| Formula | Space group | Case | Method | Remark | Zero-field splitting D (spin-spin part only) [MHz] | Size of the zero-field splitting E (spin-spin part only) [MHz] |
|---|---|---|---|---|---|---|
| 4H-carborundum | #186 | B_C-Ge_Si, 4H, Q = +1, S = 1, h-site Si plus cubic (k) C site, pseudo-C1 | HSE06 | such values missed their lab check; the ground state is unsure; not corrected for spin contamination; values under 150 MHz may be the supercell's | 3022 | 21 |